Simulation summary

Crystal	Space group	Case	Method	Result
trigonal HfTi2Te6	#162	-2% biaxial strain parallel to (0001)	rVV10	lowest optical phonon at the zone centre (negative if imaginary) 68.06 cm⁻¹
tetragonal MgAgAs	#129	-	DFT (PBEsol)	bulk modulus 77 GPa